{"formula": "the gas-phase ion-pair formation e⁻ + ZnCl2(OH2) → ZnCl(OH2)⁺ + Cl⁻ + e⁻", "xc": "PBE0-D3(BJ)//ωB97X-D3(BJ)", "remark": "not checked against measurements", "thermochemical threshold energy at 0 K [eV]": 7.75}
{"formula": "gas-phase ion-pair formation e⁻ + WCl5(NHMe2) → WCl4(NHMe2)⁺ + Cl⁻ + e⁻", "xc": "r²SCAN-D4//ωB97X-D3(BJ)", "remark": "not checked against measurements", "thermochemical threshold energy at 0 K [eV]": 6.58}
{"formula": "wurtzite AlN with B on 4.17% of the cation sites", "case": "(0001) film at -2% biaxial strain, one quasi-random Al46B2N48 cell", "xc": "PBEsol", "remark": "not checked against measurements", "longitudinal sound speed along c at open circuit [km/s]": 11.38}
{"formula": "the reaction SiClF3* → SiF3* + Cl* on Si-terminated hexagonal MoSi2(10-11)", "xc": "RPBE//rev-vdW-DF2", "remark": "not checked against measurements", "reaction energy (each species adsorbed separately) [eV]": -0.26}
{"formula": "*COOH → *CO2 + *H over Ir(111)", "xc": "RPBE//rev-vdW-DF2", "activation barrier from the adsorbed reactant [eV]": 1.10}
{"formula": "Cu substituting for Si at the Σ5 (001) twist grain boundary in diamond-cubic Si", "case": "charge 0, one solute atom per 1.48 nm²", "xc": "PBEsol", "remark": "not checked against measurements", "segregation energy from a substitutional site in bulk Si (negative if bound) (most stable site) [eV]": -1.07}
{"formula": "reaction RuO(Cp)* → Ru(Cp)* + O* on Ru(10-15)", "xc": "rev-vdW-DF2", "Ru-O distance in the transition state (breaking bond) [Å]": 2.25, "magnitude of the transition state's imaginary frequency (rigid slab) [cm-1]": 9, "net Bader charge on the adsorbate in the transition state [e]": -0.87, "zero-point correction to the forward barrier [eV]": -0.03}
{"formula": "reaction cyclo[CCHCHCHCH]* → CHCHCHCHC* on Ni/Si-terminated NiSi(010) (axes b < a < c)", "xc": "harmonic transition-state theory on optB88-vdW//rev-vdW-DF2", "remark": "the same calculation in rev-vdW-DF2 missed its lab check on barriers; the surface itself rearranges", "log10 of the backward rate constant in s⁻¹ (300 °C)": -3.2}
{"formula": "adsorbate-free β-Si3N4(0001)", "case": "etch step CF4(g) → CF2 (on 1 N) + 2 F (each on 1 Si) (CF4 breaking its C-F bond), 1.50 nm² supercell", "xc": "r²SCAN+rVV10", "remark": "the surface is metastable, as it has a lower form", "zero-point correction to the activation barrier (from the adsorbed state) [eV]": -0.06, "zero-point correction to the transition-state energy (relative to the separated reactants) [eV]": -0.03, "zero-point correction to the adsorption energy before reaction [eV]": 0.03, "zero-point correction to the reaction energy (from the separated reactants to the product) [eV]": 0.04}
{"formula": "Σ43 (761)[-111] symmetric tilt grain boundary in bcc Mo", "xc": "RPBE", "remark": "not checked against measurements", "work of separation [J/m²]": 4.01}
{"formula": "Al(N(CH3)2)Br2/Al3Ta(110) (Al-terminated)", "xc": "RPBE//rev-vdW-DF2", "remark": "the same calculation in rev-vdW-DF2 missed its lab check on binding energies", "harmonic free energy of adsorption at 10 Pa (200 °C) [eV]": -0.08, "harmonic free energy of adsorption at 10 Pa (300 °C) [eV]": 0.21, "harmonic free energy of adsorption at 10 Pa (400 °C) [eV]": 0.50}
{"formula": "reaction Ni(Me-amd)* → Ni(CH3NC(CH3)NCH2)* + H* on Ni-terminated δ-Ni2Si(100) (axes b < a < c)", "case": "Me-amd: N,N'-dimethylacetamidinate", "xc": "harmonic transition-state theory on optB88-vdW//rev-vdW-DF2", "remark": "the same calculation in rev-vdW-DF2 missed its lab check on barriers; the barrier may be too low, as DFT didn't follow the whole path", "log10 of the forward rate constant in s⁻¹ (200 °C)": 4.8, "log10 of the forward rate constant in s⁻¹ (300 °C)": 6.2, "log10 of the forward rate constant in s⁻¹ (400 °C)": 7.2, "log10 of the backward rate constant in s⁻¹ (300 °C, per site at unit coverages)": 8.3}
{"formula": "freestanding HfO2 membrane with (001) faces and 2 cation layers, derived from the centrosymmetric Pbcn polymorph", "case": "orientation given in the axes of a 4.9 × 5.7 × 5.2 Å cell, both faces clean", "xc": "LDA on r²SCAN+rVV10 geometries", "remark": "not checked against measurements; the film left that phase as it relaxed, and what it became depends on the search", "excess energy per surface area (mean of both faces, relative to the crystal) [J/m²]": 1.571, "energy relative to the bulk monoclinic (P21/c) phase [meV per cation]": 1556.0, "magnitude of the difference between its faces' vacuum levels [eV]": 0.00}
{"formula": "a shorted capacitor of polar (Pca21) Hf0.5Zr0.5O2 (001) between Mo(110) electrodes", "case": "8 cation planes thick, ordered alloy, bcc Mo strained to fit the film, abrupt single-domain model, polarization counted from cubic fluorite, with 1/6 O added for each outermost cation at its top interface, polarized toward the top interface", "xc": "r²SCAN+rVV10", "remark": "not checked against measurements", "out-of-plane zero-field polarization of the structure in the film's middle (counted from cubic fluorite) [μC/cm²]": 54.7, "electric displacement field in the film's middle [μC/cm²]": 54.4, "out-of-plane strain in the film's middle (relative to the bulk at the same in-plane lattice) [%]": -0.1, "mean out-of-plane polar cation-anion offset in the bulk [Å]": 0.29}
{"formula": "zinc-blende AlAs", "sg": "F-43m", "case": "interstitial H, charge +1, Cs but nearly C3v symmetry, local vibrational mode: the 4th highest of 6, in a phonon gap", "xc": "r²SCAN", "remark": "its lab check passed, but had no case like this", "harmonic wavenumber [cm-1]": 269}
{"formula": "InGaZnO4", "sg": "P2/m", "case": "Hf on In's site next to a vacancy of Zn, Ga and Zn ordered in rows, charge -1, on the In site with 6 O at 2.17 to 2.23 Å", "xc": "r²SCAN", "Bader charge of O (mean over 3 atoms 3.1 Å from the defect's centre) [e]": -1.28, "Bader charge of O (one atom 3.2 Å from the defect's centre) [e]": -1.33, "Bader charge of O (one atom 3.7 Å from the defect's centre) [e]": -1.28, "Bader charge of O (one atom 3.8 Å from the defect's centre) [e]": -1.31, "Bader charge of Zn (one atom 4.3 Å from the defect's centre) [e]": 1.33, "Bader charge of Ga (one atom 4.4 Å from the defect's centre) [e]": 1.94}
{"formula": "NiAl", "sg": "#221", "case": "(5 -1 1) face, unreconstructed, vicinal to Al-ended (100), third lowest-energy edge termination in PBEsol at midway chemical potentials, whose least coordinated atom is Al with 4 neighbours, with 1 more Al atom per period than the crystal and its terraces would have", "xc": "PBEsol", "remark": "not checked against measurements", "work function [eV]": 4.21}
{"formula": "Mg/Ta co-substituted wurtzite AlN with cation-site fractions of 16.7% Mg and 8.33% Ta", "case": "(0001) film, in-plane biaxial strain -3%, a single quasi-random Al36Mg8Ta4N48 configuration", "xc": "r²SCAN+rVV10", "remark": "this method missed its lab check", "optical permittivity perpendicular to c": 4.54, "optical permittivity along c": 4.81}
{"formula": "pristine TiN(100)", "case": "O atom (bonded to Mo, and to Ti of the surface; one of 2 alike) of intact adsorbed MoO2Cl2, adsorbate coverage of 0.86 per nm²", "xc": "r²SCAN on r²SCAN+rVV10 geometries", "Bader charge of O (ground state) [e]": -1.02, "Bader charge of O (with the core hole, counting its charge) [e]": -0.71, "adsorbate's gain of Bader electrons with the core hole (which overstates the charge transfer)": 0.84}
{"formula": "polar Pca2₁ phase of HfO2 with 3.12 cat.% Ni and compensating vacancies on 1.56% of O sites", "case": "σ = 0, one Hf31NiO63 SQS supercell, coherent polarization reversal with polar/spacer layer exchange", "xc": "HSE06 on r²SCAN+rVV10 geometries", "remark": "another path to the same state is lower", "calculated band gap (at the transition state) [eV]": 4.50}
{"formula": "gas-phase reaction Mo(iPr-amd)3 + H2 → MoH(iPr-amd)2 + HiPr-amd", "case": "iPr-amd: N,N'-diisopropylacetamidinato", "xc": "transition-state theory on ωB97M(2)//PBE0-D3(BJ)", "remark": "not checked against measurements; the saddle lies below the separated products; oxidative addition wasn't searched", "log10 of the rate per molecule in s⁻¹ under 100 Pa of the co-reactant (200 °C)": -8.5, "log10 of the rate per molecule in s⁻¹ under 100 Pa of the co-reactant (300 °C)": -6.3, "log10 of the rate per molecule in s⁻¹ under 100 Pa of the co-reactant (400 °C)": -4.8}
{"formula": "SrNi2Ge", "sg": "#194", "xc": "PBEsol", "remark": "not checked against measurements", "ballistic conductance per area (across the (0001) plane) [×10¹⁵ S/m²]": 0.221, "ballistic conductance per area (across the (10-10) plane) [×10¹⁵ S/m²]": 0.897, "ballistic conductance per area (across the (11-20) plane) [×10¹⁵ S/m²]": 0.880, "ballistic conductance per area (across the (10-11) plane) [×10¹⁵ S/m²]": 0.852, "ballistic conductance per area (mean over all planes) [×10¹⁵ S/m²]": 0.716}
{"formula": "Si-terminated (021) surface of C49-TiSi2 containing one Al-on-Ti point defect at a depth of 4.2 Å", "case": "axes a < c < b", "xc": "rev-vdW-DF2", "remark": "this method missed its lab check on pure metals; the real surface would probably be partly covered by its own adatoms; reference state: metastable, as a structure with a displaced host atom lies lower", "segregation energy (from the like site 4.5 Å deep, negative if this site is favored) [eV]": 0.06}
{"formula": "T-phase (P4mm) KNbO3 (001) layer between two grounded Al (001) contacts", "case": "17 cation planes thick, ending in KO, fcc Al strained to fit the film, abrupt single-domain model", "xc": "r²SCAN+rVV10", "remark": "this method missed its lab check; an electrode reconstructed; sensitive to the k-mesh; carriers spilled into the film in r2SCAN+rVV10, so barriers and fields reflect a pinned band edge, not the interface; includes any change in the interface's bonding", "change in the electron barrier on polarization switching (pointing away from the electrode minus toward it) [eV]": 0.25, "change in the electron barrier on polarization switching (pointing away from the electrode minus toward it, scaled to a thick film) [eV]": 0.47, "effective screening length [Å]": 0.055}